First-principles data

[B3LYP-D4/C-PCM with no outer waters] [Fe(C₆H₅N₃)₂(H₂O)₄]3+ cation in aqueous media, octahedral, sextet, ligand bound by 2 ring N, protonated at ring N ×2; ligand, in any protonation state: benzotriazole: shortest bond length from Fe to the ligand's ring N = 2.069 Å, longest bond length from Fe to the ligand's ring N = 2.079 Å, r_min(Fe–O_water) = 2.058 angstrom, maximum Fe–O(water) bond length = 2.070 angstrom